First-principles data

crystal, symmetry, system, theory, remark, result
single Se atom adsorbed on a free-standing 2H-WSe2 monolayer at +4% biaxial strain, -, -, hybrid DFT (HSE06), not checked against measurements, binding energy of the free neutral atom to the sheet (positive if bound) 1.00 eV
O vacancy with 2 added H atoms near the amorphous Al2O3/amorphous InGa3Zn2O8 interface, -, 2.6 Å into the a-InGa3Zn2O8 from interface 1, HISS, one site in one model; a metastable level in HSE06; the passivant doesn't stay bonded at the defect; includes a wider rearrangement of the stack; an unsure charge correction; its depth differs with its charge; the same calculation in HSE06 missed its lab check, (+3/+2) charge transition level above the a-InGa3Zn2O8 VBM 1.68 eV
α-quartz O2Si, "P3221, trigonal", "Si vacancy defect (VSi), spin-polarized, total moment 1 μB at charge state -3 and 0 μB at charge state -4, not the lowest-energy structure but a metastable one at charge state -4", DFT (r2SCAN), "an unsure charge correction; other motions may carry the capture; one vibration describes it poorly; such barriers missed their lab check, and real ones can be far lower", "Marcus-theory energy barrier to hole capture, initial charge -4 2.47 eV"
amorphous Si40O40N18C10H14 cell representing SiOCN with 11 at.% H, -, "reaction Si-O + H2O → Si-OH + H-O of one molecule with one Si-O bond, single site chosen for a low-energy transition state: bond length 1.65 Å, Si under attack with 2 O and 2 N neighbors, departing O with 2 Si neighbors and a bond angle of 134°", PBE0-D3(BJ) on r2SCAN+rVV10 geometries, not checked against measurements; the glass is a bond-switching model, E(pre-reaction complex) − E(empty glass) − E(free molecule) -0.60 eV
4H-CSi, -, "substitutional Gd on the Si site (GdSi), 1×10²⁰ cm⁻³ defects of charge -1 on quasi-cubic Si sites of the 4H lattice, ignoring scattering by free carriers", PBEsol (partly with r2SCAN force constants) + T-matrix and Boltzmann transport, "the same calculation in r2SCAN missed its lab check on dopants that give free carriers; from a small supercell, whose images affect the defect strongly", mean phonon-defect scattering rate τ⁻¹ at 2 THz from the mass perturbation VM alone 2.6 ns⁻¹; mean phonon-defect scattering rate τ⁻¹ at 3 THz from the mass perturbation VM alone 28 ns⁻¹; mean phonon-defect scattering rate τ⁻¹ at 4 THz from the mass perturbation VM alone 370 ns⁻¹; mean phonon-defect scattering rate τ⁻¹ at 6 THz from the mass perturbation VM alone 140 ns⁻¹; mean phonon-defect scattering rate τ⁻¹ at 8 THz from the mass perturbation VM alone 61 ns⁻¹; mean phonon-defect scattering rate τ⁻¹ at 12 THz from the mass perturbation VM alone 67 ns⁻¹
gaseous GeF4(SMe2), -, name: (dimethyl sulfide)tetrafluorogermanium, ωB97M-V//ωB97X-D3(BJ), not checked against measurements, "vertical ionization energy 10.55 eV; first adiabatic ionization energy (cation fragmented but still loosely held together) 8.85 eV; AEA (anion consists of loosely bound fragments) 1.38 eV; VDE (fragmented anion, loosely held together) 4.03 eV"
conversion of Zn(C2H5)* + H* to Zn* + C2H6* over the molybdenum (110) surface, -, -, RPBE//rev-vdW-DF2, "only an estimate, as no saddle converged", ΔE‡ from the separately adsorbed reactants 1.54 eV
gas-phase ion-pair formation e⁻ + GaMe2(SMe) → GaMe2⁺ + SMe⁻ + e⁻, -, -, PBE0-D3(BJ)//ωB97X-D3(BJ), not checked against measurements, thermochemical onset at 0 K 7.73 eV
the reaction SiH3Cl* → SiH2Cl* + H* on Si-terminated tetragonal MoSi2(112) precovered with 16.9 Si per nm², -, 1.24 nm² cell, optB88-vdW//rev-vdW-DF2, not checked against measurements; the surface itself rearranges; the layer rearranges into a lower form than its reference; the layer has a lower arrangement that the search missed, "energy change of the surface reaction, each species adsorbed on its own -1.30 eV"
transition state (TS) of HfI4(g) + SiF(OSiH3)3(g) → HfFI3(g) + SiI(OSiH3)3(g), -, singlet path; second reactant: a molecular model of a fluoride; surface modeled: silica, ωB97X-D3(BJ), "another of the model's groups binds in the highest saddle, which may lie too low", breaking Hf–I bond length 2.88 Å; Hf-I Mayer bond order (breaking bond) 0.69; breaking Si–F bond length 1.75 Å; Si-F Mayer bond order (breaking bond) 0.75; r(Hf–F) for the bond being formed 2.25 Å; Mayer bond index for the forming Hf-F bond 0.33
the gas-phase oxidative addition Rh(acac)(CO) + CH4 → RhH(acac)(CH3)(CO), -, acac: acetylacetonate, r2SCAN-D4//ωB97X-D3(BJ), the same calculation in ωB97M-V missed its lab check on activation energies, "ΔHTS (298 K, singlet, step 2 of 2, vs. separated reactants) -43.8 kJ mol⁻¹"
amorphous Al2O3 with 7.2 OH per nm², -, "reaction triazole* → triazole at a full inhibitor layer of 1,2,4-triazole (bound by triazole + OH* → C2H2N3* + H2O; 2.7 per nm²), 1.11 nm² cell", transition-state theory on r2SCAN+rVV10, this method missed its lab check on layers' densities and losses; one patch of a glass that a learned potential made; the saddle may be that of another motion; the slab has a lower form, Arrhenius parameter Ea for the forward rate constant at 250 °C 0.82 eV; forward Arrhenius parameter lg(A/s⁻¹) at 250 °C 13.7; log10 of the forward rate constant in s⁻¹ at 250 °C 5.8; log10 of the back-reaction rate constant in s⁻¹ at 250 °C 10.6
gas-phase ion-pair formation e⁻ + Rh(iPr-amd)(CO)2 → Rh(CO)2⁻ + iPr-amd⁺ (rearranged) + e⁻, -, "iPr-amd: N,N'-diisopropylacetamidinato", PBE0-D3(BJ)//ωB97X-D3(BJ), not checked against measurements, thermochemical onset at 0 K 7.46 eV
"GaAs:C (F-43m, N_C = 8.1×10²⁰ cm⁻³, 3.7% of Ga sites)", -, "periodically repeated neutral dopants, lattice constants fixed at the undoped r2SCAN values, no SOC", DFT (r2SCAN), not checked against measurements; one dopant per cell can't show mixed charge states, number of free carriers each dopant contributes to the host bands 0.00
alpha-OSn, "P4/nmm, tetragonal", substitutional Hf on the Sn site (HfSn), hybrid DFT (HSE06), a further charge may be stable; this method missed its lab check, lower end of the stable charge-state range 0.00 e
Ru(0001)-(2×2) with 0.25 ML of O in hcp sites, -, "I atom (bonded to 3 Ru of the surface; one of 3 alike) of reacted SiI4 (split into ISi (on O and Ru) and 3 × I (on Ru)), surface concentration Γ = 0.99 nm⁻²", r2SCAN ΔSCF on r2SCAN+rVV10 geometries, "its lab check passed, but had no case like this; other products may be lower", iodine 3d5/2 electron binding energy below the Fermi level after calibration against a single experimental peak 619.67 eV